Calculated properties

Q: What does r2SCAN-D4/SMD//B3LYP-D4 give for the aqueous cleavage of the Si-N bond of Si(NHSiH3)(NH2)2-NHSiH3 (a cluster model of silicon nitride) by HF2⁻ with NH4⁺ (3 further explicit waters, etchant at 1 mol/L, its parts already together, associative path) (remark: this method missed its lab check; probably overstates the barrier, as another protonated group would leave first; ωB97M-V's Si-N barriers are far below those from measured etch rates)?
A: The ΔG‡ at 25 °C (maximum rise in G from the reactants or any prior minimum) is 47.3 kJ mol⁻¹ and the log₁₀(k_TST/s⁻¹) per bond (25 °C, [preassociated etchant] = 1 M) is 4.5.

Task: estimate the r2SCAN+rVV10 result for the band of the antisymmetric C-H stretch of CH3 bonded to Si (6 modes per cell) at the reacting site after the step O-H* + SiMe3(NMe2) → O-SiMe3* + HNMe2 on hydroxyl-terminated hexagonal La2O3(0001) with a surface OH density of 10.0 nm⁻² (1.2 nm² cell) (remark: such values missed their lab check in r2SCAN+rVV10; one of several forms of this termination; the product may have lower forms).
Answer: position of the band's lowest-lying mode in the harmonic approximation 3063 cm⁻¹, harmonic vibrational frequency of the band's highest mode 3091 cm⁻¹, harmonic IR band position for out-of-plane polarization 3086 cm⁻¹ and infrared absorption wavenumber (harmonic approx., in-plane field) 3074 cm⁻¹